Simulation summary

We ran DFT (r2SCAN) on Sr4Ga3 (space group P-3) and found that its energy of formation is -0.37 eV/atom. When HoNd2Tl3S6 (space group No. 12) is calculated with r²SCAN+rVV10, the energy of formation is -1.70 eV/atom.